DFT results

At the transition-state theory on r2SCAN+rVV10 level, the reaction O-WCl4* + H2O + H2O → O-WCl3(OH)* + HCl + H2O (co-reactant's ligand exchange; following O-H* + WCl5 → O-WCl4* + HCl; the grafted W is bonded to one O and one OH of the surface) on α-cristobalite SiO2(101) with 4.9 single silanols per nm² (1.63 nm² cell) (remark: this method missed its lab check on barriers; a higher saddle may lie on the way; a lower path may exist; the products lie above the transition state; the saddle may be that of another motion) shows a log10 k (s⁻¹) for barrier crossing from the adsorbed state, 100 °C of -2.0, a log10 k (s⁻¹) for barrier crossing from the adsorbed state, 200 °C of 1.7, a log10 k (s⁻¹) for barrier crossing from the adsorbed state, 300 °C of 4.0 and a log10 k (s⁻¹) for barrier crossing from the adsorbed state, 400 °C of 5.7.